Computed values

Q: What does HSE12s give for Hf3Bi2Sb in Cmcm, No. 63?
A: The density of states within about 0.4 eV of the Fermi level is 0.424 states/eV per atom.